{"compound": "T′-Pr2CuO4", "space_group": "I4/mmm", "system": "+1% equibiaxial strain in (001), other strain components zero", "method": "MACE-MPA-0 (machine-learned potential)", "strain energy [meV per atom]": 3.152, "average in-plane stress (tensile positive) [GPa]": 3.472}
{"compound": "HgB2CGe", "space_group": "Pmn21", "method": "PET-OMat-S (machine-learned potential)", "cell volume per atom [Å^3/atom]": 15}
{"compound": "ZnSiN2", "space_group": "P3m1", "system": "+1.2% equibiaxial strain in (0001)", "method": "LDA", "remark": "without LO-TO splitting", "highest optical phonon frequency at Γ [cm⁻¹]": 1010}
{"compound": "HfSnO4", "space_group": "P21/c", "method": "MACE-MPA-0+D3(BJ) (machine-learned potential)", "cell volume per atom [Å^3/atom]": 12}
{"compound": "TiPt2CoSi4", "space_group": "Pm", "method": "LAK", "average DOS within approximately ±0.2 eV of the Fermi level [states/eV per atom]": 0.269}
{"compound": "SnF2Br2", "space_group": "Cmmm", "system": "-1.2% equibiaxial strain in (010)", "method": "r²SCAN+D3(BJ)", "electron band mass [m_0]": 0.42}
{"compound": "HfSiC2", "space_group": "R3m", "system": "under +1.12% shear between [11-20] and [1-100]", "method": "r²SCAN", "average distance from each atom to its closest neighbor [Å]": 1.963, "minimum first-shell coordination distance d_min of Hf [Å]": 2.093, "distance from Hf to its farthest first-shell neighbor [Å]": 2.213}
{"compound": "V5B2Si", "space_group": "I4/mcm", "system": "-2% uniaxial strain along [110]", "method": "PET-OMAD-S (machine-learned potential)", "strain energy [meV per atom]": 5.313, "applied uniaxial stress (σ > 0 for tension) [GPa]": -7.868}
{"compound": "anti-Ruddlesden-Popper Sr4Sb2O", "method": "GGA-PBEsol", "remark": "without LO-TO splitting", "highest optical phonon frequency at Γ [cm⁻¹]": 302}
{"compound": "Sn5Ge5Si2", "space_group": "Cm", "method": "PET-OMat-S (machine-learned potential)", "K_0 [GPa]": 48}
{"compound": "LaYSc2O6", "space_group": "P-3m1", "system": "-1.5% equibiaxial strain in (0001)", "method": "LAK", "calculated band gap E_g [eV]": 3.8}
{"compound": "HfZr2S6", "space_group": "I4/mmm", "method": "GGA-PBEsol", "average DOS within approximately ±0.2 eV of the Fermi level [states/eV per atom]": 0.188}
{"compound": "TiVSi2", "space_group": "Pmmm", "method": "LDA", "lattice parameter a [Å]": 3.387, "unit-cell edge length b [Å]": 3.746, "lattice parameter c [Å]": 4.114, "crystal density [g/cm^3]": 4.930, "average distance from each atom to its closest neighbor [Å]": 2.525}
{"compound": "c-Na3SbS4", "system": "+2% [111] uniaxial strain", "method": "GW (G0W0@PBE)", "calculated min. direct gap [eV]": 3.384}
{"compound": "ordered Hf0.25Zr0.75O2", "space_group": "Amm2", "system": "+1% equibiaxial strain in (010), other strain components zero", "method": "GGA-PBEsol", "electron band mass [m_0]": 0.81}
{"compound": "SnZrTe4", "system": "two-dimensional structure, +2% in-plane biaxial strain", "method": "PET-OMat-S (machine-learned potential)", "strain energy [meV per atom]": 5.254, "mean normal membrane stress (tension positive) [N/m]": 0.825}